Simulation summary

Ta2VO7 (No. 15) | r2SCAN+U+rVV10 (remark: the magnetic order is undecided) | max. atomic moment 0.86 Bohr magnetons | saturation magnetisation μ_0M_s 0.10 T | E(lowest non-FM order) − E(FM) 0.0 meV per magnetic atom
Mn3GeC (No. 63) | r2SCAN meta-GGA | bulk modulus 127 GPa